First-principles data

1. monolayer PtSSe on monolayer PtSe₂, Se-Pt-S from the bottom, in AbC BcA stacking, sites lettered from the bottom, anions in capitals, strained to a common lattice: HSE06-D3(BJ) on r2SCAN+rVV10 geometries (remark: not checked against measurements) potential step ΔV (upper minus lower vacuum) -753.7 mV